Simulation summary

Sr2MgH6, (10-10) film, about 9 Å thick (on the ordered crystal's own axes)
functional: GGA-PBE
electron affinity: 1.26 eV

trigonal In2AlNP2 (11-20) surface (space group P3m1), 5.8 Å film
functional: HSE
electron affinity: 4.17 eV

trigonal CdMgTe2 (11-20) surface (space group P3m1), 6.9 Å film
functional: GGA-PBEsol
electron affinity: 3.45 eV

ferroelectric LiNbO3 (11-20) surface (space group R3c), 7.7 Å film
functional: GGA-PBE
electron affinity: 4.29 eV
experimental value: LiNbO3 (R3c): electron affinity = 1.5 eV

AlTaO4 (space group Pbcn), (010) surface, 5.6 Å film
functional: HSE06@PBE
electron affinity: 2.47 eV

WSeTe, atomically thin sheet, under +1.2% of biaxial strain in its plane
functional: r2SCAN+rVV10
remark: doubtful
electron affinity: 4.10 eV

trigonal MgHgZn2O4 (11-20) surface (space group P3m1), 6.7 Å film
functional: GGA-PBE
electron affinity: 4.71 eV

GaAl2N3, (010) thin film, about 14 Å thick ({110} on the underlying cubic axes), with Sc for the outermost Al
functional: GGA-PBEsol
electron affinity: 1.94 eV

CuP2 (space group P21/c), (001) surface, 13.7 Å film
functional: HSE
remark: doubtful: the step to a band edge, which was taken from another method's bands, may not hold here
electron affinity: 5.13 eV

chalcopyrite CdGeAs2 (110) surface, 8.4 Å film
functional: HSEsol
electron affinity: 4.23 eV

Sr2Cl2BrI (space group R3m), (11-20) surface, 7.2 Å film
functional: PBE+D3
electron affinity: 2.12 eV

monoclinic ZnSiO3 (100) surface (space group C2/m), 5.9 Å film
functional: LDA
electron affinity: 4.39 eV

orthorhombic Sn2SSe (space group Amm2), atomically thin sheet, 2 layers
functional: LDA
remark: doubtful
electron affinity: 3.79 eV

CdZnO2, (11-20) thin film, about 8 Å thick (on the ordered crystal's own axes), with Sn for the outermost Cd
functional: GGA-PBE
electron affinity: 3.97 eV

2H-SiGe (11-20) surface, 9.9 Å film, hydrogen-capped
functional: GGA-PBEsol
electron affinity: 3.33 eV

C (space group Fd-3m), (111) surface, 10.3 Å film, hydrogen-capped
functional: LDA
electron affinity: 0.99 eV

In3AlN4 (space group P3m1), (11-20) surface, 5.1 Å film
functional: HSE06@PBE
electron affinity: 4.53 eV

trigonal MgZnSe2 (11-20) surface (space group P3m1), 8.2 Å film
functional: GGA-PBEsol
electron affinity: 3.66 eV

trigonal Zn3S2Se (11-20) surface (space group P3m1), 7.7 Å film
functional: PBE+D3(BJ)
electron affinity: 3.56 eV

monoclinic In3Ga2As5 (11-20) surface (space group Cm), 6.3 Å film
functional: WC
electron affinity: 4.51 eV

MgZn3O4 (space group Cm), (010) surface, 8.1 Å film
functional: GGA-PBEsol
electron affinity: 4.21 eV

1T-SnSSe, atomically thin sheet, 1 layer
functional: optB88-vdW
remark: doubtful
electron affinity: 5.67 eV

wurtzite AlP (10-10) surface, 6.7 Å film
functional: r2SCAN+rVV10
electron affinity: 3.85 eV

tetragonal Sc3Ga2N5 (110) surface (space group I4/mmm), 4.4 Å film
functional: GGA-PBEsol
electron affinity: 3.33 eV

LaYO3, (010) thin film, about 8 Å thick (on the ordered crystal's own axes)
functional: WC
electron affinity: 0.67 eV

rhombohedral Sb2SeTe2 (space group R3m), atomically thin sheet, 1 layer
functional: r2SCAN+D4
remark: doubtful
electron affinity: 4.59 eV

MgTiO3, neutral missing O atom (v_O) in a sheet, 30-atom cell
functional: r²SCAN
remark: doubtful
electron affinity: 3.12 eV

AlAs (110) surface, 8.1 Å film
functional: r²SCAN
electron affinity: 4.18 eV
experimental value: AlAs (F-43m): electron affinity = 3.5 eV (approximate value)

tetragonal PbSnTe2 (110) surface (space group P4/mmm), 9.7 Å film
functional: PW91
electron affinity: 3.93 eV

InSb (110) surface, 14.1 Å film
functional: HSEsol
electron affinity: 4.06 eV
experimental value: electron affinity = 4.59 eV (single crystal, (110) face, photoelectric threshold minus gap)

rhombohedral In5P4As (11-20) surface (space group R3m), 4.2 Å film
functional: r²SCAN
electron affinity: 3.50 eV

orthorhombic SiO2 (100) surface (space group Pna21), 10.2 Å film
functional: LDA
electron affinity: 4.95 eV
experimental value: SiO2 (amorphous): electron affinity = 0.9 eV (298 K)